Computed values

MgO (I4/mmm), neutral Li interstitial, under -1.2% of biaxial strain in the (001) plane, 32-atom cell, Mg-rich; PBE; formation energy 5.38 eV
Co2NiCu2(001) surface (Immm, No. 71), 6.2 Å thick film; PBEsol; work function 4.36 eV
AgCuIn4 (I422), (100) surface, 13.7 Å film; vdW-DF-cx; calculated band gap 0.00 eV
Co3Ga (P63/mmc, No. 194), point defect Li_Ga, 1 in every 6 substituted; PBEsol; substitution energy 1.36 eV